stannic oxide (space group No. 137) | PBE+SOC | theoretical electronic band gap: 0.99 eV [measured: SnO2 (P42/mnm): band gap 3.7 eV (n-type)]
InGa$_4$N$_5$ (space group No. 119) | PBEsol | density: 6.356 g/cm³ | mean nearest-neighbour (NN) spacing: 1.972 Å | cell parameter a: 3.240 Å | cell parameter along the c axis: 23.09 Å | avg. NN distance at the N site (4 neighbors): 1.991 Å
cesium hexafluorozirconate (space group No. 164) | HSE06@PBE | theoretical electronic band gap: 9.59 eV
SrCaH4 (space group Cmc21), at 2 GPa | PET-OMat-S (machine-learned potential) | volume per atom: 13.7 Å3/atom